Computed values

compound, case, method, result
tetragonal (P42/nmc) ZrO2 with Ge on 6.25% of the cation sites, "clamped to the polar phase's (111) plane at -1% biaxial strain, in its own lowest orientation, one quasi-random Zr30Ge2O64 cell", r2SCAN+rVV10, effective coordination number of Ge 4.0; mean interatomic distance from Ge to its bonded neighbors 1.792 Å; effective coordination number of Zr 6.5; mean interatomic distance from Zr to its bonded neighbors 2.140 Å; effective coordination number of O 3.0; mean interatomic distance from O to its bonded neighbors 2.101 Å
Ge-doped antipolar orthorhombic Pbca Hf0.5Zr0.5O2 with 6.25% of the cation sites occupied by Ge, "on a (111) polar-phase template at +1% epitaxial strain, in its own energetically favored orientation, one Hf15Zr15Ge2O64 quasirandom configuration", r2SCAN+rVV10, effective coordination number of Ge 5.2; mean interatomic distance from Ge to its bonded neighbors 1.920 Å; effective coordination number of Hf 6.7; mean interatomic distance from Hf to its bonded neighbors 2.142 Å; effective coordination number of Zr 6.8; mean interatomic distance from Zr to its bonded neighbors 2.156 Å